Crystal & Space group & Case & Theory & Remark & Result \\
\hline
Be3ZnCd2Se3Te3 & P31m & - & MACE-MPA-0 (machine-learned potential) & - & G$_{VRH}$ 26.36 GPa; Hill Young's modulus E$_H$ 68.24 GPa; Γ-point frequency of the computational cell's topmost phonon branch 477.8 cm-1; excess enthalpy over a mechanical mixture of P3m1 BeCdSeTe and P3m1 BeZnSeTe -1.012 meV per atom; Poisson's ratio (Voigt–Reuss–Hill average) 0.294; isotropic aggregate V$_P$ 4.196 km s⁻¹ \\
Hf2TiSiC4 & P3m1 & Nb substituting for Ti, 1 in 4 & DFT-PBEsol & - & theoretical widest gap in the density of states around E$_F$ 0.785 eV; theoretical occupied-unoccupied gap 0.000 eV \\
SrRhCoSi$_2$(100) surface & I$\bar{4}$m2 & t$_{film}$ = 8.0 Å & HISS & doubtful: it includes the strain energy of another functional's geometry & surface energy 1.63 J/m² \\
ZrAuAl & F$\bar{4}$3m & - & DFT-HSE06 & - & lattice parameter a 6.280 Å; mass per unit volume 8.454 g/cm^3; mean nearest-neighbour (NN) spacing 2.719 Å; mean separation ⟨d⟩ between aluminum and its 4 closest neighbors 2.719 Å \\
Hf$_4$C$_3$S & R$\bar{3}$m & neutral oxygen interstitial defect, 32-atom host supercell, chemical potentials taken from the elemental phases & SevenNet-0 (machine-learned potential) & - & formation enthalpy -0.78 eV \\
Sc$_3$Pd$_2$Zn$_3$(10$\bar{1}$0) surface & P$\bar{6}$2m & t$_{film}$ = 11.9 Å & DFT-PBEsol & - & surface energy 1.69 J/m² \\
La$_2$FePdO$_6$ & R$\bar{3}$ & - & PET-OMat-S (machine-learned potential) & not the ground state & C$_{11}$ 194.0 GPa; C$_{12}$ 193.2 GPa; C$_{13}$ 98.46 GPa; C$_{33}$ 212.6 GPa; C$_{44}$ 51.90 GPa \\
LaPdHg & P31m & neutral Hg vacancy, 27-atom cell, from the pure elements & mBEEF & doubtful: it includes the strain energy of another functional's geometry & formation enthalpy 1.58 eV \\
Cd$_3$HgZn$_2$Se$_6$ & Cm & neutral cadmium-site vacancy (site 2 of 3), calculated in a cell of 36 atoms & DD-PBE0 & - & theoretical widest gap in the density of states around E$_F$ 0.846 eV; maximum site-projected spin moment 0.180 Bohr magnetons \\
Pt$_6$Al$_5$In$_3$Si & R3 & - & MACE-MPA-0 (machine-learned potential) & - & bulk elastic modulus 136 GPa \\
Cs$_2$BiF$_6$(10$\bar{1}$0) surface & P$\bar{3}$m1 & t$_{film}$ = 16.8 Å & DFT-PBEsol & - & surface energy 0.13 J/m² \\
ZnAlNO & Pca2$_1$ & substitutional arsenic on the nitrogen site, 1 of 8 replaced & DFT-HSE06 & - & theoretical widest gap in the density of states around E$_F$ 2.603 eV; theoretical occupied-unoccupied gap 2.603 eV \\